Computed values

amorphous Al2O3 film surface with an areal OH density of 7.2/nm², reaction C3H9Si* + H2 → C3H10Si + H* at a full inhibitor layer of chlorotrimethylsilane (bound by SiMe3Cl + H* → SiC3H9* + HCl; 2.7 per nm²), 1.11 nm² supercell | r2SCAN+rVV10 (remark: this method missed its lab check on layers' densities and losses; one patch of a glass that a learned potential made; the slab has a lower form) | activation barrier from the adsorbed state: 2.29 eV | E_TS relative to the separated reactants: 2.22 eV | energy of the adsorbed products relative to the separated reactants: 1.05 eV | E(separated products) − E(separated reactants): 1.43 eV | energy cost of desorbing the volatile by-product: 0.37 eV
clean Si(001)-2×1, with one As atom in the nearest like top site that isn't bonded to the site, reaction GeH4(g) → GeH3* + H* (dissociative adsorption) at the two atoms of one dimer (bare Si and bare Si), 2.36 nm² cell | RPBE//r2SCAN+rVV10 (remark: r2SCAN+rVV10 missed its lab check on barriers) | activation energy from the adsorbed state: 0.35 eV | E_TS relative to separated reactants: 0.34 eV | energy barrier of the reverse step: 2.20 eV
Ge(100)-(2×1), with one H on each dimer atom, etch step (*Ge)GeF3 + HCl(g) → *GeH + GeClF3(g) (HCl breaking the last Ge-Ge back bond; once the site has reacted with 2 HF), 1.28 nm² cell | rev-vdW-DF2//r2SCAN+rVV10 (remark: r2SCAN+rVV10 missed its lab check on barriers; other bonds change too) | activation energy from the adsorbed state: 1.55 eV | TS energy relative to isolated reactants: 1.27 eV
amorphous SiO2 film surface with an areal OH density of 4.1/nm², reaction O-H* + SiMe3(NMe2) → O-SiMe3* + HNMe2 (SiMe3(NMe2) = (dimethylamino)trimethylsilane), 1.45 nm² supercell | r2SCAN+rVV10 (remark: this method missed its lab check on barriers; one patch of a glass that a learned potential made; the saddle may be that of another motion; the slab has a lower form) | activation barrier from the adsorbed state: 0.54 eV | E_TS relative to the separated reactants: -0.54 eV